When zircosulfate (Zr(SO$_{4}$)$_{2}$·4H$_{2}$O) is calculated with HSE06, the computed direct gap E$_{g}$^dir is 5.87 eV and the computed electronic band gap E$_{g}$ with SOC included is 5.85 eV. When Hg2NbCl5 (I4mm) is calculated with r²SCAN+rVV10, the absolute value of the spin moment μ$_{S}$ at the Nb site (SOC included) is 0.25 μ_B. When K3ScSi2O7 (P63/mmc) is calculated with r2SCAN, the bulk modulus B is 102 GPa. We ran r²SCAN+rVV10 on Ag1 Br1 Se2 (#14) and found that its 4d-projected electron count per Ag site in the occupied bands is 9.9, its VBM-referenced center of mass of the occupied Ag 4d partial DOS is -2.81 eV, its 4p-projected electron count per Se site in the occupied bands is 4.0, its 4p-projected electron count per Br site in the occupied bands is 5.5 and its VBM-referenced center of mass of the occupied Br 4p partial DOS is -1.94 eV. When AuSH (Aem2) is calculated with HSE06, the computed band gap E$_{g}$ is 2.44 eV. When Au3 Ba2 Sn1 (#25) is calculated with r2SCAN, the worst-axis ρ$_{0λ}$ is 38.8 ×10⁻¹⁶ Ω m². When Ga3 Sr4 Zn1 (#25) is calculated with r2SCAN (remark: metallic, and in good metals electrons carry most of the heat), the K/μ is 1.92, the v$_{l}$ is 3.50 km/s, the shear-wave speed c$_{s}$ is 1.94 km/s, the average sound speed v$_{avg}$ is 2.16 km/s, the Debye temperature (Θ$_{D}$) is 204 K and the κ$_{min}$ is 0.41 W/mK. When Hf3MnRu4 (P4/mmm) is calculated with r2SCAN, the Hf 5d PDOS at E$_{F}$ (states/eV/Hf atom) is 0.24, the Mn 3d PDOS at E$_{F}$ (states/eV/Mn atom) is 0.39 and the Ru 4d PDOS at E$_{F}$ (states/eV/Ru atom) is 0.42. We ran r2SCAN on Al4 La3 Si4 (#71) and found that its color coordinate L* is 77, its CIE a* is 3, its b* coordinate in CIELAB colour space is 3 and its C*$_{ab}$ is 4. We ran r²SCAN+rVV10 on C6H4BrNO3 (P21/c) and found that its 2p-projected electron count per N site in the occupied bands is 1.9, its VBM-referenced center of mass of the occupied N 2p partial DOS is -8.03 eV, its 4p-projected electron count per Br site in the occupied bands is 4.9 and its VBM-referenced center of mass of the occupied Br 4p partial DOS is -3.19 eV. When Ca3 Ir2 Zn3 (#62) is calculated with r2SCAN, the Ca 3d PDOS at E$_{F}$ (states/eV/Ca atom) is 0.31, the Ir 5d PDOS at E$_{F}$ (states/eV/Ir atom) is 0.39 and the Zn 3d PDOS at E$_{F}$ (states/eV/Zn atom) is 0.011. We ran r²SCAN + SOC on O4 Pb1 Rb2 Sn1 (#31) and found that its spin-splitting energy ΔE (VB) is 5 meV, its spin-orbit-induced spin splitting in the conduction band is 69 meV and its conduction-band spin-splitting constant α is 0.52 eV Å.